DFT results

Calculations on substitutional Cu on an Ga site with added H near the amorphous SiO2/amorphous InGaZnO4 interface (z = 2.8 Å into amorphous InGaZnO4, with z = 0 at interface 1) with HISS (remark: one site in one model; a metastable level in HSE06; involves a charge at which the stack's own anions bond to each other; not checked against measurements) yield a +2/+1 CTL referenced to the VBM of amorphous InGaZnO4 of 1.79 eV.